{"formula": "Cl substituting for Si at the coincidence interface of C54 TiSi2(001) with N-terminated TiN(111)", "case": "one solute atom in 1.38 nm², cells matched 7:19 at the surfaces, in-plane twist 4.2°, TiN strains -3.1% and -3.6%, abc setting ordered shortest to longest", "xc": "DFT (r2SCAN)", "remark": "not checked against measurements; an idealized interface, with no sites tried inside the TiN; may depend strongly on the coverage; the host has moments that may be an artifact; the conductor would break within itself first; the fracture surfaces are metastable", "free surface segregation energy, bulk TiSi2 substitutional site → TiSi2 fracture surface (negative when surface-bound) [eV]": -4.39}